Calculated properties

bare Mo(110), band of the symmetric Mo-C stretch of C bonded to three Mo and O (one mode per cell) at the reacting site after the step CoCp(CO)2 → Co(C5H5)(CO)* + CO*, 1.1 nm² cell
functional: r2SCAN+rVV10
remark: such values missed their lab check in r2SCAN+rVV10; the product may have lower forms
harmonic wavenumber: 527 cm-1
harmonic wavenumber with D in place of H: 527 cm-1

amorphous In-Ga-Zn-O (In:Ga:Zn = 2:1:3), O atom (bonded to 3 In and 1 Zn; 2.87 Å from the defect) at interstitial H (charge +1; as a hydroxyl; nearest metals In at 2.6 Å, Ga at 2.6 Å, In at 2.7 Å, In at 3.1 Å and In at 3.2 Å)
functional: r²SCAN
remark: such values missed their lab check; a learned potential made the glass; includes a lasting rearrangement of the glass
quadrupole coupling C_Q of ¹⁷O: 2.28 MHz
field-gradient asymmetry η: 0.72

Si(CH<sub>3</sub>)<sub>4</sub> + CH<sub>3</sub>CH<sub>2</sub>OH → Si(CH<sub>3</sub>)<sub>3</sub>(OCH<sub>2</sub>CH<sub>3</sub>) + CH<sub>4</sub> (gas-phase protonolysis)
functional: CCSD(T)//ωB97X-D3(BJ)
reaction enthalpy at 298 K: -110.6 kJ/mol

near-interface carbon interstitial in SiO<sub>2</sub>/4H-SiC(1-100), 5.1 Å deep in a-SiO<sub>2</sub> from interface 2, coordination 1 O + 1 Si (q = +2), 1 O + 2 Si (q = -2)
functional: r²SCAN
remark: one site in one model; includes a wider rearrangement of the stack; the defect moves or rebonds away from this site; not converged with the cell's size; the same calculation in HSE06 missed its lab check
transition level above valence band of 4H-SiC (+2/0): 0.72 eV

Ni<sub>3</sub>Si (space group Pm-3m), migration of the Nb interstitial
functional: r²SCAN
Bader charge of Nb (at the transition state): 1.18 e
magnetic moment of Nb (at the transition state): 0 μB
relaxation volume (at the transition state): 32.0 Å³
shortest Nb-Ni distance (at the transition state): 2.18 Å
shortest Nb-Si distance (at the transition state): 2.36 Å

Zn at the Σ19 (331)[1-10] symmetric tilt grain boundary in fcc Cu, substituting for Cu, 3.59 solute atoms per nm²
functional: r2SCAN + Landauer transport
remark: this method missed its lab check on pure metals' clean boundaries; may not be converged
specific resistance added to the clean boundary's: 0.020 fΩ m²
specific resistance: 0.275 fΩ m²
mean electron reflection probability: 24.1 %
Landauer conductance per area: 0.8777 ×10¹⁵ S/m²

AlPt (space group P2<sub>1</sub>3), freestanding 0.73-nm-thick (100)-oriented thin film, 6 atomic layers, Al/Pt termination on both surfaces, each cut 0.92 Å above the next Al/Pt layer, ordered F adlayer on the top surface at 4.2 atoms/nm², T = 300 K, transport along the higher-conductance in-plane <100> direction
functional: PBEsol + non-self-consistent spin-orbit coupling on rescaled r2SCAN geometries
remark: not checked against measurements
ballistic conductance per width (Fermi level shifted by -0.2 eV): 3.21 G₀/nm
ballistic conductance per width (Fermi level shifted by -0.1 eV): 3.05 G₀/nm
ballistic conductance per width (Fermi level shifted by +0.1 eV): 3.77 G₀/nm
ballistic conductance per width (Fermi level shifted by +0.2 eV): 4.29 G₀/nm

amorphous In-Ga-Zn-O (In:Ga:Zn = 3:2:1), O atom (neighbours Ga at 1.82 Å (which has 4 O), Zn at 1.97 Å (4 O), In at 2.07 Å (5 O)), quenched structure 2, no defects, broadening of 1 eV, energy axis shifted so the ZnO peak matches experiment
functional: r2SCAN with a full core hole
remark: such values missed their lab check; a learned potential made the glass
onset of the O K-edge absorption (where the cross-section reaches 0.25 Mb): 532.50 eV
centroid of the O K-edge absorption (over 528 to 548 eV): 538.37 eV
peak energy of the O K-edge absorption (1st of 2 peaks): 535.2 eV
peak energy of the O K-edge absorption (2nd of 2 peaks): 543.1 eV

polar orthorhombic (Pca21) Hf0.5Zr0.5O2, (101) film at +3% biaxial strain, one quasi-random Hf16Zr16O64 cell, uniform polarization reversal with the polar and spacer layers swapping roles
functional: HSE06 on r2SCAN+rVV10 geometries
remark: not checked against measurements; probably an upper bound; the band's highest image may be no saddle; may be too low, as this method's own top may lie elsewhere; another path to the same state is lower
switching barrier: 19.4 meV per formula unit

one additional Cl atom incorporated in an amorphous W<sub>64</sub>B<sub>20</sub>N<sub>16</sub> matrix, in one cell, at the most stable site, with nearby atoms W 2.43, W 2.43, W 2.44, W 2.54, N 2.72, N 2.76, W 2.84 Å away, without zero-point energy
functional: RPBE on rescaled r2SCAN geometries
remark: not checked against measurements; a most stable site has a host atom moved to another place, and a lower one may have been missed; a learned potential made the glass
solution energy at the most stable site (per atom, from Cl2 gas): 1.62 eV

monoclinic HfO<sub>2</sub>, Sn<sub>Hf</sub>-O<sub>i</sub>, charge -1, spin 1/2, about C1 symmetry, nucleus: Hf with 8 O at 2.05 to 2.33 Å, 2.18 Å from the atom with the most spin
functional: PBEsol on HSE06 geometries
remark: this charge is never the stable one
net spin on the atom (in its Voronoi cell): -0.009 electrons

α-cristobalite SiO<sub>2</sub>(101) with OSiMe3 and OH coverages of 2.4 and 2.4 nm⁻², F atom (in C5H5F3O2; bonded to C; one of 3 alike) of reacted trifluoroacetylacetone (enol) (turned into C6H8F3O2 (with CH3 from the slab, on Si)), adsorbed at a surface density of 0.61 × 10¹⁴ per cm²
functional: HSE06 ΔSCF on r2SCAN+rVV10 geometries
remark: not checked against measurements; one of several forms of this termination; other products may be lower
core-level F 1s binding-energy shift (relative to F bonded to C in gaseous Htfac): -1.38 eV

interstitial O in amorphous In-Zn oxide (In:Zn = 1:1), mean over sites
functional: r²SCAN
remark: a learned potential made the glass; not checked against measurements; it may sooner change its charge at most sites; a lower hop is often missed
lowest single-hop barrier (charge 0, the O-O bond passes to another pair of O): 1.13 eV

periclase (MgO), Sc<sub>Mg</sub>-Sc<sub>Mg</sub>, most stable configuration of each charge state
functional: DD-r2SCAN
remark: the supercell may bias an open shell's anisotropy; not checked against measurements
slope of the formation energy with tensile biaxial strain in the (001) plane (charge 0, minimum over orientations): -181 meV/%
slope of the formation energy with tensile biaxial strain in the (001) plane (charge 0, maximum over orientations): -170 meV/%
slope of the formation energy with tensile strain under uniaxial stress along [110] (charge 0, minimum over orientations): -127 meV/%
slope of the formation energy with tensile strain under uniaxial stress along [110] (charge 0, maximum over orientations): -33 meV/%

transition state for the gas-phase protolysis reaction Rh(NH<sub>2</sub>)<sub>2</sub>Cl + NH<sub>3</sub> → Rh(NH<sub>2</sub>)<sub>3</sub> + HCl, singlet pathway
functional: ωB97X-D3(BJ)
Rh-Cl distance (breaking bond): 3.77 Å
Rh-Cl Mayer bond order (breaking bond): 0.07
H-N distance (breaking bond): 1.18 Å
H-N Mayer bond order (breaking bond): 0.59
Rh-N distance (forming bond): 1.99 Å
Rh-N Mayer bond order (forming bond): 0.74

aqueous Ge–N bond cleavage by H<sub>2</sub>O<sub>2</sub> (O–O bond intact) in the GeF<sub>3</sub>-NHGe(OH)<sub>3</sub> cluster model of an oxidized germanium nitride surface, extra explicit waters: 3, etchant: 1 M, mechanism: associative
functional: ωB97M-V/SMD//B3LYP-D4
remark: this method missed its lab check; in ωB97M-V/SMD it lies below a neighboring minimum, so is no barrier from that side
Gibbs energy of the second transition state relative to the separated reactants (H transfer, 25 °C): -0.7 kJ/mol
Gibbs energy of the fifth transition state relative to the separated reactants (H transfer, 25 °C): -45.3 kJ/mol

Si(110) with H termination away from the reaction site, reaction SiHCl3(g) → SiCl3* + H* (dissociative adsorption) at two top atoms that face each other across a trough (bare Si and bare Si), A = 1.25 nm² per surface cell
functional: transition-state theory on RPBE//r2SCAN+rVV10
remark: r2SCAN+rVV10 missed its lab check on barriers
log10 of the rate of crossing the barrier in s⁻¹ (from the gas at 1 Torr, per free site, 400 °C): -3.0
log10 of the rate of crossing the barrier in s⁻¹ (from the gas at 1 Torr, per free site, 600 °C): -1.8
log10 of the rate of crossing the barrier in s⁻¹ (from the gas at 1 Torr, per free site, 800 °C): -1.0
log10 of the rate of crossing the barrier in s⁻¹ (from the gas at 1 Torr, per free site, 1000 °C): -0.4

amorphous Ta<sub>2</sub>O<sub>5</sub> with 4.7 OH groups/nm², O atom (in C6H17HfN2O; bonded to H and Hf; accepting 2 H bonds from O) of the adsorbed product of the step O-Hf(NEtMe)3* + H2O → O-Hf(NEtMe)2(OH)* + HNEtMe (earlier: Hf(NEtMe)4 binds at O-H and loses NEtMe as HNEtMe), adsorbed at a surface density of 0.79 × 10¹⁴ per cm²
functional: r2SCAN+rVV10
remark: one small patch, and a learned potential made the glass; the surface is metastable, as it has a lower form; the product may have lower forms
bond length O-H: 0.96 Å
bond length O-Hf: 2.06 Å
shortest hydrogen-bond length from H to its acceptor (accepted from O): 1.77 Å
height above the adsorbate-free surface's top heavy atom: 0.3 Å

the reaction Hf(N(CH3)2)3(Cp)* → Hf(N(CH3)2)3* + (Cp)* on Hf/N-terminated HfN(100)
functional: harmonic transition-state theory on optB88-vdW//rev-vdW-DF2
remark: the same calculation in rev-vdW-DF2 missed its lab check on barriers; a much lower path may exist; only an estimate, as no saddle converged
log10 of the forward rate constant in s⁻¹ (200 °C): 1.9
log10 of the forward rate constant in s⁻¹ (300 °C): 4.1
log10 of the forward rate constant in s⁻¹ (400 °C): 5.7
log10 of the backward rate constant in s⁻¹ (300 °C, per site at unit coverages): -8.0
log10 of the reaction probability per collision from the gas (300 °C): 0.0

one Cs atom on free-standing monolayer 1H-WSe2 with O in place of one Se of the upper face, where it lands from above, in a periodic sheet of 81 atoms
functional: HSE06+rVV10 on r2SCAN+rVV10 geometries
remark: the spin state depends on the k-mesh
highest filled level relative to the vacuum (on the atom's side): -3.08 eV
lowest empty level relative to the vacuum (on the atom's side): -2.84 eV

hexagonal GeO<sub>2</sub>, migration of the Mo interstitial, path: the lowest for long-range travel along one line, charge +2
functional: r²SCAN
remark: a rival form or path lies close; the supercell may bias an open shell's anisotropy; not checked against measurements
migration barrier at a hydrostatic volume change of -1.5%: 1.249 eV
migration barrier at a hydrostatic volume change of +1.5%: 1.285 eV
migration barrier at -2% biaxial strain in the (001) plane: 1.212 eV
migration barrier at +2% biaxial strain in the (001) plane: 1.333 eV
migration barrier at -1% strain under uniaxial stress along [100] in the most favourable orientation: 1.271 eV
migration barrier at +1% strain under uniaxial stress along [100] in the most favourable orientation: 1.300 eV

Σ9(221)[1-10] STGB in CsCl-type NiAl with Mn substituted for Al, solute concentration per unit boundary area: 4.06 nm⁻²
functional: LDA
remark: a lower structure may exist
magnetic moment of the Mn solute: 3.03 μB

amorphous gallium zinc oxide with an atomic Ga:Zn ratio of 1:5, Ga atom (bonded to 4 O at 1.82 to 1.89 Å) (the lower in coupling of 2 such), quenched sample no. 7, free of defects
functional: r2SCAN with semicore states
remark: such values missed their lab check; a learned potential made the glass
quadrupole coupling C_Q of ⁷¹Ga: 13.7 MHz

c-In<sub>2</sub>O<sub>3</sub>, point defect Mo<sub>In</sub>, charge +2, spin 1/2, on the In site with 6 O at a mean 2.19 Å, about C2 symmetry, nucleus: Mo with 6 O at 1.87 to 2.19 Å, part of the defect and with the most spin
functional: HSE06
remark: transition-metal guests' couplings missed their lab check; the orbital term is left out, and may be large
isotropic ⁹⁵Mo hyperfine coupling a: 91.8 MHz
axial ⁹⁵Mo hyperfine coupling b (A∥ = a + 2b): 34.7 MHz